Computed values

Crystal & Space group & Case & Functional & Remark & Result \\
\hline
La$_{2}$Ni$_{4}$P$_{3}$ & I-4m2, tetragonal & - & MACE-MPA-0 (machine-learned potential) & - & lowest Γ-point phonon frequency excluding acoustic modes (imaginary reported as negative) 71.65 cm^-1 \\
HgZr & P4/mmm, tetragonal & - & HSE06 & - & average DOS within approximately ±0.4 eV of the Fermi level 0.765 states/eV per atom \\
Ag$_{5}$Al(010) slab & Cmmm, orthorhombic & 18.1 Å slab & PBEsol & doubtful & average DOS within approximately ±0.2 eV of the Fermi level 0.312 states/eV per atom \\
Al$_{4}$Ga$_{3}$N$_{7}$ & R-3m, rhombohedral & Zn$_{\mathrm{Al}}$ (site 2 of 2), with 25% zinc & r²SCAN & - & a-axis lattice constant 2.931 Å; c-axis lattice parameter 50.73 Å; doped-site bond distance d$_{avg}$, averaged over the 6 nearest neighbours 2.167 Å; per-atom volume change ΔV/V$_{0}$ 2.936 % \\
RuRh2Co & R-3m & (11-20) surface, 7.9 Å film & r²SCAN & doubtful & net magnetic moment μ 0.5 μ_B/atom \\
PS$_{4}$Sc$_{5}$ & Immm, orthorhombic & S$_{\mathrm{i}}$[0], supercell size: 30 atoms, reference: pure elements & LDA & doubtful: it includes the strain energy of another functional's geometry & energy of formation 1.6 eV \\
L21 AlCu$_{2}$Ti & - & Re$_{\mathrm{Cu}}$, with 25% rhenium & WC & - & average DOS within approximately ±0.4 eV of the Fermi level 0.547 states/eV per atom \\
AuHfNTi(001) slab & Cmcm, orthorhombic & 6.4 Å slab & r²SCAN & - & average nearest-neighbor distance 2.281 Å; geometric slab thickness excluding atomic radii 4.588 Å; shortest interatomic contact 2.039 Å \\